Computed values

crystal	symmetry	functional	formation energy from the elements [eV/atom]
Ba₂Y₂Sn₂O (barium yttrium tin oxide)	No. 139	DFT-r2SCAN	-1.60